crystal  space group  case  method  remark  result
wurtzite aluminum nitride  #186  Na_i, net charge +1 e  r2SCAN  -  distance from Na to N (the 3 nearest N) 2.10 Å; stretching force constant between Na and N (the 3 nearest N) 6.6 eV/Å²; distance from Na to Al (the 3 nearest Al) 2.20 Å; stretching force constant between Na and Al (the 3 nearest Al) 7.8 eV/Å²; distance from Na to N (the 4th to 6th nearest N) 2.29 Å; stretching force constant between Na and N (the 4th to 6th nearest N) 2.1 eV/Å²
F on O's site in amorphous In-Ga-Zn oxide (In:Ga:Zn = 10:1:1)  -  -  HSE06 (relaxed in HSE06)  a learned potential made the glass; not checked against measurements; the sites that gave a value needn't be typical  standard deviation over sites of the reaction energy of filling the O vacancy (from ½F2, charge 0 when empty and +1 when filled, Fermi level at the conduction band minimum) 0.46 eV
a-SiCN:H with 21 at.% H (modeled as Si46N32C26H28)  -  reaction Si-H + NH3 → Si-NH2 + H2 of one molecule with one Si-H bond, reaction at Si having 1 Si–H, 1 Si–N and 2 Si–C bonds, cleaving a representative 1.49 Å bond to H that is coordinated to 1 Si  rev-vdW-DF2 on r²SCAN+rVV10 geometries  barely checked against measurements; the glass is a bond-switching model; other bonds change too; this glass's gap and easiest reactions may be those of defects; probably about 0.2 eV too low, to judge by coupled cluster on molecules; the highest of 2 saddles; a higher saddle may lie on the way  activation barrier (from the molecule's lowest state beside the bond) 1.35 eV
the aqueous conversion of [Zn(NH3)3(H2O)3]²⁺ (distorted octahedral, singlet) to [Zn(NH3)3(H2O)2]²⁺ (trigonal bipyramidal, singlet)  -  balanced by liquid water  LC-ωPBE-D3(BJ)/SMD//B3LYP-D4 with no outer waters  not checked against measurements  standard Gibbs energy change at 25 °C -21.8 kJ/mol